Computed values

Calculations on a substitutional In atom in hcp Cu (1-in-36 doping, with +1.5% equibiaxial strain parallel to (0001)) with PBEsol yield a length of lattice vector a of 2.562 Å, a c of 4.135 Å, an average bond length at the dopant site (12 nearest neighbors) of 2.619 Å and a volumetric strain based on volume per atom of 0.892 %.
Calculations on F at the N position in CuBC4N4 (P-43m) (1 of 16 replaced) with vdW-DF3-opt2 (remark: doubtful) yield a calculated maximum bandgap in the neighbourhood of the Fermi energy of 1.315 eV.
With r²SCAN+SOC, we obtain for Al at the Si position (site 10 of 10) in Sn2Si5 (P1) (1 of 20 replaced) (remark: doubtful: it includes the strain energy of another functional's geometry) a ΔE_sub of 0.21 eV.
Calculations on Cl substituting for S (site 7 of 8) in TiSn3S8 (P3m1) (1 in 24) with LDA (remark: doubtful: it includes the strain energy of another functional's geometry) yield a ΔE_sub of -0.29 eV.